With TM, we obtain for F substituting for N in Hf3Zr6N (space group Cmc21) (1 in 4) (remark: doubtful: it includes the strain energy of another functional's geometry) a substitution energy of 0.00 eV.
With DFT-PBEsol, we obtain for CdGa2SnO6 (space group C2/c, no. 15) (remark: without LO-TO splitting) a highest zone-center phonon of 746 cm⁻¹.
Calculations on ordered InP0.25Sb0.75 (space group R3m, no. 160) with DFT-r2SCAN yield a volume of 32.8 Å³ per atom.
Calculations on the neutral Fe(Pd) defect in PdFeCl4 (space group I-4, no. 82) (24 atoms/cell) with B3PW91 (remark: doubtful) yield a calculated widest gap near the Fermi level of 1.726 eV.
With DFT-HSE06, we obtain for elpasolite-type K2LiFeF6 a lattice constant a of 8.060 Å.
Calculations on the Sc(Y) defect in YCu2Zn3 (space group P6/mmm, no. 191) (1 out of 6) with DFT-r2SCAN yield a density of states within about 0.4 eV of the Fermi level of 0.441 states/eV per atom.
With DFT-r2SCAN, we obtain for the Ga(Cd) defect (site 1 of 4) in Mg3Cd4S6Se (space group Cm, no. 8) (1 out of 8) a substitution energy of 1.27 eV.
With DFT-r2SCAN, we obtain for TiCo5 (space group Cmmm, no. 65) (remark: doubtful) a calculated band gap of 0.00 eV.
Calculations on the Pb2SnSTe2 (11-20) surface (space group P3m1, no. 156) (slab thickness = 6.6 Å) with DFT-r2SCAN yield a surface energy of 0.36 J/m².
Calculations on the Rh2Pt (110) surface (space group I4/mmm, no. 139) (slab thickness = 9.5 Å) with DFT-PBEsol yield a density of states within about 0.2 eV of the Fermi level of 1.732 states/eV per atom.
Calculations on the CoAl3 (0001) surface (space group P63/mmc, no. 194) (slab thickness = 7.5 Å) with BEEF-vdW yield a density of states within about 0.2 eV of the Fermi level of 0.648 states/eV per atom.
Calculations on the (11-20) surface of CsPbTlBr6 (space group P312) (11.3 Å film) with DFT-r2SCAN yield a surface energy of 0.10 J/m².